r2SCAN, from the Fermi surface run on TiP-type hafnium phosphide (P63/mmc) finished: mean free-carrier plasma frequency ωpl = 3.31 eV